r2SCAN gives Ca₃Ga₂P₄ (calcium gallium phosphide) (space group Pnnm) a highest phonon frequency of 379 cm-1, a highest longitudinal phonon frequency at gamma of 379 cm-1, a mean phonon frequency of 208 cm-1, a Debye temperature of the mean phonon frequency of 398 K, a widest phonon gap of 0 cm-1 and a zero point energy of 38.6 meV/atom.